{"formula": "lanthanum hexaboride (111) [Pm-3m]/InGaO3(0001) [P63/mmc] stack", "xc": "r2SCAN+rVV10", "minimum distance across the interface d_min [Å]": 1.48, "interface dipole (ID) [eV]": -0.417}
{"formula": "junction between Hg0.375Cd0.25Mg0.375S and Hg0.3125Zn0.5625Cd0.125S0.125Se0.875 (substrate: InP(110))", "xc": "HSE06 + spin-orbit coupling", "E_c(Hg0.3125Zn0.5625Cd0.125S0.125Se0.875) - E_c(Hg0.375Cd0.25Mg0.375S) [eV]": -0.116, "E_v(Hg0.375Cd0.25Mg0.375S) - E_v(Hg0.3125Zn0.5625Cd0.125S0.125Se0.875) [eV]": -0.601, "calculated bandgap of Hg0.375Cd0.25Mg0.375S [eV]": 1.89, "calculated bandgap of Hg0.3125Zn0.5625Cd0.125S0.125Se0.875 [eV]": 1.17}